Computed values

r2SCAN+rVV10 predicts that the cubic TmIn3(100)/SiC(110) (F-43m) interface has a closest atomic contact across the interface of 2.28 Å and an interface dipole of -1.74 eV.
DFT-r2SCAN predicts that the TiAl/c-BN(110) contact has an interfacial energy per unit area (γ_int) of 2.82 J m-2.
r2SCAN+rVV10 gives the 4H SiC(10-10)/hexagonal GaN(10-10) interface a work of separation (WoS) of 2.61 J m-2, a closest atomic contact across the interface of 1.58 Å and an interface dipole of 0.58 eV.
r2SCAN+rVV10 predicts that the orthorhombic ScGe2(010)/orthorhombic MgGeN2(010) interface has a closest atomic contact across the interface of 2.04 Å and an interface dipole of -0.59 eV.
r2SCAN with HSE06 band edges predicts that the Zr/ZnO(10-10) contact (remark: this method failed its lab check) has an E_c − E_F at the interface of -0.09 eV and an E_F − E_v at the interface of 2.59 eV.
r2SCAN+rVV10 gives Fm-3m LiF(100) on Pnma Sb2Se3(100) a work of separation (WoS) of 0.19 J m-2, a closest atomic contact across the interface of 2.76 Å and an interface dipole of -0.09 eV.
a dielectric-dependent hybrid with spin–orbit coupling predicts that β-Al0.75In0.5Ga0.75O3/β-AlGaO3 on β-Ga2O3(−201) has an E_c(β-AlGaO3) - E_c(β-Al0.75In0.5Ga0.75O3) of 0.611 eV, a calculated E_g(β-Al0.75In0.5Ga0.75O3) of 4.969 eV and a calculated E_g(β-AlGaO3) of 6.054 eV.
r2SCAN with HSE06 band edges gives Er on GaSb(110) (remark: this method failed a lab check: a barrier's change between two contacts on one III–V crystal; this method failed a lab check: a barrier's change between two nitrides or other such compounds on Si or Ge; 4f levels left out) an E_c − E_F at the interface of 0.31 eV and an E_F − E_v at the interface of 0.23 eV.
DFT-r2SCAN gives the Zn/H-terminated diamond(111) contact an interfacial energy per unit area (γ_int) of -0.60 J m-2.
r2SCAN+rVV10 gives Fm-3m BaO(100) on F-43m GaP(100) a work of separation (WoS) of 1.23 J m-2, a closest atomic contact across the interface of 1.91 Å and an interface dipole of -3.14 eV.
r2SCAN+rVV10 with HSE06 band edges gives 1L-PtTeS/1L-CdPSe3 an E_c(PtTeS) - E_c(CdPSe3) of -1.262 eV.
r2SCAN with HSE06 band edges gives MgEr on InAlP2(110) (remark: this method failed its lab check; 4f levels left out) an E_c − E_F at the interface of 0.96 eV and an E_F − E_v at the interface of 1.27 eV.
r2SCAN+rVV10 predicts that the tetragonal Sn(100)/trigonal CuScS2(11-20) interface (remark: this method failed a lab check: work of separation) has a work of separation (WoS) of 0.75 J m-2.
r2SCAN+rVV10 predicts that the tetragonal CdZnTe2(112) [zincblende (110)]/tetragonal ZrSiO4(110) interface has a work of separation (WoS) of 0.43 J m-2, a closest atomic contact across the interface of 2.06 Å and an interface dipole of -0.02 eV.
r2SCAN with HSE06 band edges predicts that the a-HfO2–crystalline Rh3Pt interface, with 4.5 O/nm² at the interface (remark: a learned potential made the glass; doubtful) has an E_F − E_v at the interface of 2.257 eV.
DFT-r2SCAN predicts that the NbRh/SiGe(110) contact has an interfacial energy per unit area (γ_int) of 0.07 J m-2.
r2SCAN with HSE06 band edges gives the a-HfO2–Sn3Ni interface (remark: a learned potential made the glass; doubtful) an E_F − E_v at the interface of 3.654 eV.
DFT-r2SCAN gives the CuAl/ZnO(10-10) contact an interfacial energy per unit area (γ_int) of -3.15 J m-2.
r2SCAN+rVV10 gives the Pt(111)–β-YF3-type YF3(001) interface (remark: this method failed a lab check: a work of adhesion's change between two substrates) an interfacial cleavage energy of 0.66 J m-2, a W_ad (capped at 2γ_metal) of 0.66 J m-2 and a Young–Dupré contact angle of 133 degrees.
r2SCAN+rVV10 with HSE06 band edges gives the CuZn(110)–zircon-type YVO4(110) interface an E_c − E_F at the interface of 0.36 eV.
r2SCAN+rVV10 with dielectric-dependent hybrid r2SCAN band edges gives the cubic CdTe(100)/tetragonal CdZnTe2(001) [zincblende (100)] heterojunction, lattice match 4 (remark: not checked against measurements) an E_v(CdTe) - E_v(CdZnTe2) of -0.14 eV and an E_c(CdTe) - E_c(CdZnTe2) of -0.33 eV.
HSE06 with spin–orbit coupling gives the In0.3125Al0.6875As0.125P0.875/AlAs heterojunction (substrate: GaAs(001)) an E_c(AlAs) - E_c(In0.3125Al0.6875As0.125P0.875) of 0.101 eV, an E_v(In0.3125Al0.6875As0.125P0.875) - E_v(AlAs) of -0.191 eV, a calculated E_g(In0.3125Al0.6875As0.125P0.875) of 2.061 eV and a calculated E_g(AlAs) of 1.971 eV.
r2SCAN+rVV10 predicts that monolayer MoSi2N4 on Au(110) has an unrelaxed separation energy per unit area of 0.472 J m-2, a monolayer–substrate separation of 2.92 Å, a contact work function of 5.037 eV and a change in E_vac after adding the 2D layer of -0.845 eV.
DFT-r2SCAN predicts that the HfSn/CdSe(0001) contact has an interfacial energy per unit area (γ_int) of -0.38 J m-2.